First-principles data

r2SCAN+rVV10 predicts that a shorted capacitor of polar (Pca21) Hf0.5Zr0.5O2 (111) between Rh(111) electrodes (6 cation planes thick, ordered alloy, fcc Rh strained to fit the film, abrupt single-domain model, polarization counted from cubic fluorite, with 1/2 O added and 1/2 H added for each outermost cation at its top interface, polarized away from the top interface, at the interface that the polarization points toward) (remark: not checked against measurements) has an areal density of contacts from the film's Hf to the electrode's Rh of 13.3 per nm², a shortest length of contacts from the film's Hf to the electrode's Rh of 2.91 Å and a mean length of contacts from the film's Hf to the electrode's Rh of 3.25 Å.